Calculated properties

Formula, System, Functional, Shortest Ru-Mo distance [Å], Bader charge of the Ru solute [e], "Expansion normal to the boundary, relative to the clean one [Å]"
Ru at the Σ3 (111)[11̄0] STGB of Mo (bcc), "substitutional at Mo site, 5.82 solute atoms/nm²", DFT-r2SCAN, 2.40, -1.02, -0.11